DFT results

- L12 GeNi3 (Pm-3m): PW91 B0 188 GPa
- Rh (Fm-3m): PBEsol B0 298 GPa [measured: bulk modulus = 270.4 GPa (300 K)]